First-principles data

## single Ir adatom on fcc Co(100)
RPBE results
shortest distance to an Co atom at the most stable adsorption site: 2.42 Å
h_ad at the global-minimum site (zero at the clean surface's outermost atom): 1.65 Å
Bader partial charge at the energetically preferred site: -0.56 e
absolute value of the Hirshfeld-projected spin moment on the adatom, most stable site: 1.37 μB